DFT results

## α-Rb2Te (space group Pnma)
r2SCAN+rVV10 results
electron effective mass along [001]: 0.26 m_e
electron effective mass m$_{e}$* along the b direction: 0.28 m_e
electron effective mass along the a axis: 0.28 m_e

## Cs7Fe4F15 (space group P21/c)
r2SCAN+U results
effective mass m$_{n}$* for electrons 10° away from the c axis: 0.49 m_e
electron effective mass m$_{e}$* along the b direction: 0.53 m_e
CB effective mass m$_{e}$* at 10° from the a* direction: 0.57 m_e